Computed values

Task: estimate the DFT-PBEsol result for NbPd2Zn (space group I4/mmm).
Answer: bulk modulus K 195 GPa

Q: What does DFT-PBEsol give for ScHfSbO₆ (space group P312, #149)?
A: The bulk modulus K is 167 GPa.

Q: What does MACE-MPA-0 (machine-learned potential) give for SrCaPt₂Ga₂ (space group P3̄m1, #164)?
A: The second-order elastic constant C44 is 26.60 GPa, the Hill-averaged Poisson ratio is 0.331, the longitudinal acoustic velocity (polycrystalline average) is 3.323 km/s, the polycrystalline transverse sound velocity is 1.671 km/s and the Debye temperature ΘD from the average sound velocity is 196.1 K.

Task: estimate the DFT-r2SCAN result for NiAu₂CuSn₂ (space group Immm, #71).
Answer: a 3.951 Å, unit cell dimension b 4.202 Å, unit-cell edge length c 12.73 Å, crystal density 11.84 g/cc, average nearest-neighbour interatomic distance 2.673 Å and d_min(Au–first shell) 2.621 Å

Q: What does SevenNet-0+D3(BJ) (machine-learned potential) give for Mg₂MnHgTe₄ (space group P3m1, #156) (remark: not the ground state)?
A: The lowest zone-centre optic mode frequency (negative when imaginary) is 16.30 1/cm.

Q: What does optB86b-vdW give for Mg₂NiAl₃ (space group P6₃/mmc, #194)?
A: The theoretical band gap Eg is 0.0 eV.

Task: estimate the r2SCAN+rVV10 result for PtSnSeS₂ (space group C2/m, #12) (-2.25% biaxial strain in the (010) plane).
Answer: mean atomic volume 24 Å³/atom

Task: estimate the DFT-HSE06 result for LaZn₄Pd (space group F4̄3m, #216).
Answer: mean atomic volume 18 Å³/atom